DFT results

La2BiGaBr3 (P4/mmm) | GGA-PBEsol | density of states within about 0.4 eV of the Fermi level: 0.529 states/eV per atom
Ba3P (P-31m), Sr substituting for Ba, 1 in 18 | BLYP | density of states within about 0.4 eV of the Fermi level: 0.762 states/eV per atom